Simulation summary

[HSE] lithium scandium tantalum oxide LiSc2TaO6 (space group R3, #146), +2.25% biaxial strain in the (0001) plane: calculated bandgap energy = 5.9 eV
[HSE] Mg2YAg3 intermetallic (space group P4/mmm, #123), on the lattice of Mg2YPd3: calculated bandgap energy = 0.0 eV
[PBEsol+DMFT] strontium iridium nickel phosphide SrIrNiP2 (space group I-4m2, #119): calculated bandgap energy = 0.0 eV
[HISS] AuGaSTe (space group I2_12_12_1, #24), on the lattice of AgGaSTe: calculated bandgap energy = 1.1 eV
[LDA] TiSeHI (space group Cm, #8): calculated bandgap energy = 0.8 eV
[DD-RSH-CAM] rubidium potassium calcium antimonide RbKCa2Sb2 (space group P4mm, #99): calculated bandgap energy = 2.3 eV
[r²SCAN] Rb2HgGeSe4 (space group I-42m, #121): calculated bandgap energy = 1.9 eV
[HSE] WTiSe3Te (space group P3m1, #156): calculated bandgap energy = 0.0 eV
[HSE] B3PAsSb (space group P3m1, #156), -2.25% biaxial strain in the (0001) plane, other dimensions held: calculated bandgap energy = 0.9 eV
[DD-PBE0+SOC] ZnTeO4 (space group P2/c), +2.4% biaxial strain in the (010) plane: calculated bandgap energy = 3.3 eV
[r2SCANh] LuScS2Br2 (space group Pmm2, #25): calculated bandgap energy = 3.2 eV
[GW (G0W0@HSE06)] rubidium barium tantalum oxide RbBa2TaO5 (space group Immm, #71), +1.6% biaxial strain in the (010) plane, other dimensions held: calculated bandgap energy = 4.9 eV